DFT results

MnP-type IrSi, (011)-oriented surface
functional: r2SCAN meta-GGA
surface energy per unit area: 1.67 J m-2